{"formula": "SnSSe-on-PtSe2 bilayer, with the SnSSe layer ordered S-Sn-Se upward, going from AbC AcB to AbC BaC stacking by sliding", "case": "stacking sequence read from the bottom up, capital letters denote anions, lattice-matched by strain", "xc": "rev-vdW-DF2", "remark": "not checked against measurements", "lattice const. [Å]": 3.734}
{"formula": "clean platinum (111) surface", "case": "ordered monolayer of the sulfonic acid C8H18O3S (R-SO3H → RSO3* + ½ H2, R = octyl), molecules packed at 3.75 per nm², 1 to a cell", "xc": "rev-vdW-DF2", "remark": "this kind of calculation missed its lab check; such changes were mostly too negative", "work function difference (coated minus uncoated) [eV]": -0.26}